Within r2SCAN on r2SCAN+rVV10 geometries, a Cl atom (in ClH2HfO2; bonded to Hf; accepting an H bond from O) of the adsorbed product of the step O-HfCl2(OH)* + H2O → O-HfCl(OH)2* + HCl (earlier: HfCl4 binds at O-H and loses Cl as HCl, then H2O replaces the grafted group's Cl with OH, releasing HCl) on (101) surface of α-cristobalite SiO2 with a single-silanol density of 4.9 nm⁻² (adsorption density 0.61 nm⁻²) (remark: the product may have lower forms) is found to have a ground-state partial charge on Cl from Bader analysis of -0.67 e, a q_Bader(Cl) with the core hole (hole charge included) of 0.08 e and a Bader electron gain ΔN of the adsorbate in response to core ionization (overestimates the transferred charge) of 0.15.
Within LC-ωPBE-D3(BJ)/SMD//B3LYP-D4 with no outer waters, the aqueous equilibrium [Ce(H2O)9]⁴⁺ + Cl⁻ ⇌ [CeCl(H2O)7]³⁺ + 2 H2O (remark: the same calculation in ωB97M-V/SMD missed its lab check; the method's mean absolute error on like measurements is 8.8 log units) is found to have a log10 of the stability constant at 25 °C of 12.0.
Within LAK on r2SCAN geometries, a Ga atom (bonded to 4 O; 3.60 Å from the defect) at an O vacancy (charge +2; the missing O was bonded to 2 In and 2 Zn; nearest metals In at 2.0 Å, Zn at 2.5 Å, In at 2.6 Å, Zn at 3.1 Å and Zn at 3.3 Å) in amorphous InGaZnO4 of low density (5.53 g/cm³) (remark: such values missed their lab check; a learned potential made the glass; includes a lasting rearrangement of the glass) is found to have a C_Q (e²qQ/h) of ⁷¹Ga of 17.8 MHz.
Within r2SCAN+rVV10 on r2SCAN geometries, decohesion at a (111) layer of zinc atoms substituting for copper in copper [Fm-3m, no. 225] (4.52 Zn atoms/nm² (1 per 4 primitive surface cells), charge-neutral supercell, cleaved between atomic layers 2.06 Å apart) (remark: the same calculation in r2SCAN missed its lab check) is found to have a segregation energy per Zn atom from the bulk to the relaxed fracture surface (negative for an embrittler) of -0.29 eV and a relaxed (W_sep − W_sep,pure)/W_sep,pure of -5.6 %.
The reaction Br(g) → Br(surface) on initially bare Si0.5Ge0.5(100), with buckled dimers (p(2×2)), after adsorbing 4.9 Br per nm² (simulation cell with a 1.23 nm² cross-section parallel to the surface) was studied in rev-vdW-DF2//r2SCAN+rVV10 (remark: r2SCAN+rVV10 missed its lab check on metals; one random arrangement of the alloy), where its avg. reaction energy, zero to current coverage equals -3.21 eV.
NH on Si-terminated hexagonal MoSi2(10-11) was studied in r2SCAN+rVV10//rev-vdW-DF2 (remark: the same calculation in rev-vdW-DF2 missed its lab check), where its formation energy relative to NH3(g) and H2(g) equals -0.64 eV.
CCN* dissociation to C2* + N* at the (111) surface of iridium was studied in harmonic transition-state theory on rev-vdW-DF2 (remark: this method missed its lab check on barriers), where its log10 of the forward rate coefficient in s⁻¹ at 200 °C equals -12.8, its log10 of the forward rate coefficient in s⁻¹ at 300 °C equals -8.5, its log10 of the forward rate coefficient in s⁻¹ at 400 °C equals -5.4 and its log10 of the reverse rate coefficient in s⁻¹ per surface site at 300 °C, for unit coverages of the reacting species equals -2.8.
An Al atom (bonded to O and 2 C, and to N of the surface) of intact adsorbed AlMe2(OiPr) on β-Si3N4(0001) with 6.0 NH2 and 6.0 NH per nm² (coverage 0.67 per nm²) was studied in r2SCAN on r2SCAN+rVV10 geometries, where its ground-state partial charge on Al from Bader analysis equals 2.36 e, its q_Bader(Al) with the core hole (hole charge included) equals 2.56 e and its Bader electron gain ΔN of the adsorbate in response to core ionization (overestimates the transferred charge) equals 0.18.